First-principles data

Calculations on 3R-cuprous ferrite (gap: HSE06, wavelength: 589, thickness: 100) with r2SCAN+U with independent particles and HSE06's gap yield an α at λ = 589 nm of 9.75 per μm, a theoretical maximum solar cell efficiency for a film 100 nm thick of 17.4 % and an ε∞ (IPA) of 6.25.